DFT results

At the DD-PBE0 on HSE06 geometries level, Be on Zr's site in monoclinic ZrO2 (P21/c) (charge -1, spin 1/2, about C1 symmetry, nucleus: Zr with 7 O at 2.03 to 2.38 Å, 2.12 Å from the atom with the most spin) (remark: this charge is never the stable one; the isotropic part is numerically unsure by about 3 MHz; the isotropic part lacks core polarization) shows an a$_{iso}$(⁹¹Zr) of 19.8 MHz.